1. LuYO2(O2) [Cm, no. 8]: HSE06 calculated least direct gap 5.96 eV
2. ordered Na0.5Li0.5O [P63/mmc, no. 194]: r2SCANh calculated least direct gap 3.36 eV, density 2.59 g/cm³, energy above competing phases -24 meV/atom
3. Ag3SnAs7 [P21/m]: HSE06 calculated least direct gap 0.67 eV
4. ZnHfN2 [P3m1, no. 156]: r2SCANh calculated least direct gap 3.67 eV, calculated band gap with spin-orbit coupling 3.28 eV, density 9.39 g/cm³, energy above competing phases -73 meV/atom